Computed values

At the RPBE level, substitutional Co on Al sites at the NiAl(110)/TaN(0001) interface (WC-type TaN, Ta-terminated) (one solute atom per 1.51 nm², with TaN strained 1.5% and -0.6% to fit a 13:20 surface-cell match at 16.1° rotation) (remark: not checked against measurements; an idealized interface, with no sites tried inside the TaN) shows an impurity segregation energy at the most favourable site with respect to a substitutional lattice site in bulk NiAl (negative = exothermic) of -0.94 eV.
According to GGA-PBEsol, manganese substituting for nickel at the coincidence interface of NiAl(110) with body-centered cubic tantalum (110) (1 solute per 0.70 nm², 2:3 surface unit cell match, twist angle 0°, Ta strain 0.1% and 0.1%) (remark: not checked against measurements; an idealized interface, with no sites tried inside the Ta) has an impurity segregation energy at the most favourable site with respect to a substitutional lattice site in bulk NiAl (negative = exothermic) of -0.50 eV.
According to r²SCAN+rVV10, Cu substituting for Al at the coincidence interface of NiAl(110) with two sheets of graphene (one solute atom per 1.04 nm², matched at 9:20 surface cells, rotated by 30°, graphene strained by 0.8% and -1.2%) (remark: not checked against measurements; an idealized interface, with no sites tried inside the graphene) has an impurity segregation energy at the most favourable site with respect to a substitutional lattice site in bulk NiAl (negative = exothermic) of 0.15 eV.
According to r2SCAN meta-GGA, W substituting for Al at the coincidence interface of NiAl(110) with N-terminated wurtzite AlN(000-1) (substituting for Al 0.8 Å from the interface plane, one solute atom per 0.93 nm², matched at 8:11 surface cells, rotated by 12.4°, AlN strained by 3.7% and -2.7%) (remark: not checked against measurements; an idealized interface, with no sites tried inside the AlN) has a ΔE_seg from a substitutional site in bulk NiAl (negative = attractive) of 0.10 eV.
According to r2SCAN meta-GGA, W_Ni at the Σ5 (310)[001] STGB of CsCl-type NiAl (solute at the most compressed Ni site of the GB, 1 atom per 0.78 nm²) (remark: not checked against measurements) has a ΔE_seg from a substitutional site in bulk NiAl (negative = attractive) of -0.08 eV.
According to r2SCAN meta-GGA, Mo substituting for Ni at the coincidence interface of NiAl(110) with O-terminated α-quartz SiO2(0001) (substituting for Ni 3.5 Å from the interface plane, one solute atom per 1.74 nm², matched at 15:8 surface cells, rotated by 30°, SiO2 strained by 2.9% and 0.8%) (remark: not checked against measurements; an idealized interface, with no sites tried inside the SiO2; the partner has distorted) has a ΔE_seg from a substitutional site in bulk NiAl (negative = attractive) of -0.61 eV.